Simulation summary

LaAg$_2$ (#74) / PBEsol / a-axis length 4.792 Å / lattice parameter b 7.163 Å / cell length c 8.131 Å / density 8.440 g/cm3 / average nearest-neighbor distance 2.912 Å / shortest interatomic distance 2.762 Å
GaAl$_2$N$_3$ (#156), mercury at the gallium position, 1 of 4 replaced / PBEsol / a-axis length 3.146 Å / cell length c 7.799 Å / ⟨d⟩ from the doped site to its 4 NNs 2.189 Å / relative change in volume per atom 3.358 %
YScF$_6$ (#225), zirconium at the yttrium position, 1 of 4 replaced / r2SCAN / a-axis length 8.362 Å / ⟨d⟩ from the doped site to its 6 NNs 2.102 Å / relative change in volume per atom -1.062 %
W$_3$MoSi$_8$ (#10) / r2SCAN / a-axis length 4.516 Å / lattice parameter b 4.543 Å / cell length c 7.851 Å
Pt$_3$S$_2$Se$_4$ (#12), phosphorus at the sulfur position, 1 of 6 replaced / PBE+D3(BJ) / a-axis length 11.46 Å / lattice parameter b 3.709 Å / cell length c 7.999 Å / ⟨d⟩ from the doped site to its 3 NNs 2.403 Å / relative change in volume per atom -0.822 %
Au3Ag3Sn2 (Amm2), Ni substituting for Au (site 2 of 2), 1 in 12 / PBE / a-axis length 4.832 Å / lattice parameter b 6.120 Å / cell length c 10.44 Å / ⟨d⟩ from the doped site to its 12 NNs 2.953 Å / relative change in volume per atom -1.222 %
Ir$_2$Ni, (0001) surface slab, roughly 13 Å in thickness, corresponding to a {111} face of the cubic parent / PBE / a-axis length 2.700 Å / average nearest-neighbor distance 2.577 Å / z$_{max}$ − z$_{min}$ of the atomic positions 10.48 Å
TiIrO$_4$ (#113), indium at the titanium position, 1 of 4 replaced / PBEsol / a-axis length 4.610 Å / cell length c 6.119 Å / ⟨d⟩ from the doped site to its 6 NNs 2.120 Å / relative change in volume per atom 2.763 %